Calculated properties

We ran LAK on r2SCAN geometries on a Zn atom (neighbours O at 1.97, 2.02, 2.04 and 2.06 Å; nearest metal Zn at 2.80 Å; 4.6 Å from the defect) at an O vacancy (charge +1; the missing O was bonded to 1 Ga and 3 Zn; nearest metals Ga at 1.8 Å, Zn at 2.1 Å, Zn at 2.9 Å, Zn at 3.1 Å and Ga at 3.3 Å) in amorphous InGaZnO4 quenched at 3 K/ps (remark: not checked against measurements; a learned potential made the glass; it may ionize in a larger cell; the isotropic part lacks core polarization; this form is never the stable one in HSE06) and found that its isotropic ⁶⁷Zn hyperfine coupling is 13.9 MHz, its principal ⁶⁷Zn hyperfine value (smallest in size) is 13.1 MHz, its principal ⁶⁷Zn hyperfine value (middle in size) is 13.5 MHz and its principal ⁶⁷Zn hyperfine value (largest in size) is 15.2 MHz. When one H2 molecule in low-density a-SiO2 (transition-state structure in one cell's limiting constriction, whose centre lies 3.24 Å from the nearest atom of the undistorted network, shortest contact 2.95 Å from guest H to host O) is calculated with r2SCAN+rVV10 (remark: the glass is a bond-switching model; the top is approximate, as no saddle converged), the harmonic wavenumber of the guest with the glass held still (highest mode) is 4380 cm-1 and the harmonic wavenumber of the guest with the glass held still (2nd highest mode) is 140 cm-1. When an In atom (neighbours O at 2.06, 2.12, 2.17, 2.20 and 2.25 Å; nearest metal Zn at 3.04 Å; 2.66 Å from the defect) at interstitial H (charge +1; as a hydroxyl; nearest metals Zn at 2.4 Å, In at 2.7 Å, In at 2.7 Å, In at 2.7 Å and Ga at 3.4 Å) in amorphous mixed oxide of indium, gallium and zinc in the atomic proportions 3:1:2 is calculated with r2SCAN (remark: not checked against measurements; a learned potential made the glass; without the cell's charged background, about 0.2 eV higher per unit of positive charge; with the core hole its sign may differ), the initial-state In 1s binding-energy shift (relative to its element's mean in the defect-free film) is 0.01 eV and the initial-state In 1s binding-energy shift (relative to the same atom without the defect) is 0.38 eV. We ran r2SCAN+rVV10 on the reaction 1/2 F2(g) → F(surface) on F-covered Cu(110) at a coverage of 2.8 F atoms/nm², starting from the clean surface (lateral cell area of 0.72 nm²) (remark: this method missed its lab check) and found that its mean reaction energy (from zero up to this coverage) is -3.46 eV and its mean reaction energy (from 1.4 per nm² up to this coverage) is -3.46 eV.